rutile (titanium dioxide), W replacing Ti, total magnetic moment 0 μB for q = +2 and 1 μB for q = +1 | DD-r2SCAN (remark: depends on the cell's size) | mass-weighted displacement ΔQ between the charge states (+2/+1) 2.85 amu^½ Å | largest displacement of an atom between the charge states (+2/+1) 0.13 Å
Pt (Fm-3m), Al migration by the vacancy mechanism, path: the lowest for long-range travel, on Pt's site, paired with a vacancy of Pt | DFT-PBEsol | migration barrier 1.26 eV